First-principles data

We ran HISS on the (100) surface of Nb2Ti3C5 (C2/m) (4.4 Å film) and found that its calculated E_gap is 0.00 eV. When the (10-10) surface plane of Ca3IrAl3Si2 (#189) (film thickness 5.9 Å) is calculated with r²SCAN, the calculated E_gap is 0.00 eV. We ran HSE06 on the (1 0 0) surface plane of SrInP (#129) (film thickness 10.7 Å) and found that its calculated E_gap is 0.00 eV. When ScVAsPO8 (#8) is calculated with GW (G0W0@r2SCAN), the calculated E_gap is 3.01 eV. We ran r2SCAN+SOC on the (1 1 0) surface plane of Rh8Sn (#139) (film thickness 11.5 Å) and found that its calculated E_gap is 0.00 eV. When the (100) surface of La2SbTe3 (P4/nmm) (6.6 Å film) is calculated with PBEsol, the calculated E_gap is 0.00 eV. We ran HSEsol+SOC on the (1 1 0) surface plane of CaCuAs (#109) (film thickness 5.8 Å) and found that its calculated E_gap is 1.03 eV. When Fr2BiF6 (#164) is calculated with r2SCAN+SOC, the calculated E_gap is 0.00 eV. When the (1 1 0) surface plane of NbW2Mo4 (#69) (film thickness 3.9 Å) is calculated with HSE06, the calculated E_gap is 0.00 eV. We ran GW (G0W0@r2SCAN) on Al3In2P3Sb2 (Imm2) and found that its calculated E_gap is 1.65 eV. When bulk UPt (phase not stated) is measured, the band gap is 0 eV (a metal, no gap). We ran HSE06 on the (0 0 1) surface plane of UPt (#63) (film thickness 6.0 Å) and found that its calculated E_gap is 0.00 eV. When the (1 0 0) surface plane of PbSn2S2Se (#36) (film thickness 11.3 Å) is calculated with PBEsol, the calculated E_gap is 0.76 eV. We ran LDA on CdHg2Te3 (F222) and found that its calculated E_gap is 0.00 eV. We ran HSE06 on a (001)-oriented film of TiTa2Ge6 (approximately 14 Å in thickness, {0001}-oriented with respect to the parent hexagonal axes) and found that its calculated E_gap is 0.00 eV. We ran HISS+SOC on Sr8N4O (#216) and found that its calculated E_gap is 0.98 eV. When the (1 1 0) surface plane of Pt5PdCu4 (#123) (film thickness 3.9 Å) is calculated with HSE06, the calculated E_gap is 0.00 eV.